formula & system & theory & remark & result \\
\hline
V_O plus 2 N replacing 2 neighboring O, near the a-Al2O3/a-InGaZnO4 heterointerface & 0.4 Å from interface 2 on the amorphous Al2O3 side & HISS & one site in one model; the defect moves or rebonds away from this site; includes a wider rearrangement of the stack; an unsure charge correction; the same calculation in HSE06 missed its lab check & (+3/+2) charge transition level above the VBM of amorphous InGaZnO4 3.11 eV; (+2/0) charge transition level above the VBM of amorphous InGaZnO4 3.41 eV \\
an O vacancy with added N near the interface of amorphous SiO2 on amorphous InGaZnO4 (model 2) & 0.5 Å into the amorphous InGaZnO4 from interface 1 & hybrid DFT (HSE06) & one site in one model; a metastable level; the glass itself may hold the carrier; includes a wider rearrangement of the stack; this method missed its lab check & (+1/0) charge transition level above the VBM of amorphous InGaZnO4 0.59 eV \\
O vacancy in the vicinity of the a-InGaZnO4/a-HfO2 interface & at a depth of 0.7 Å in amorphous InGaZnO4 from interface 1, with 1 Hf, 1 In and 1 Zn nearest neighbors & hybrid DFT (HSE06) & one site in one model; a metastable level; the glass itself may hold the carrier; a nearby site is lower; a lower state of another sort isn't counted; this method missed its lab check & (+1/0) charge transition level above the VBM of amorphous InGaZnO4 2.15 eV; (+1/0) charge transition level below the CBM of amorphous InGaZnO4 0.47 eV; (+1/0) charge transition level above the VBM of amorphous HfO2 1.89 eV; (+1/0) charge transition level below the CBM of amorphous HfO2 3.66 eV \\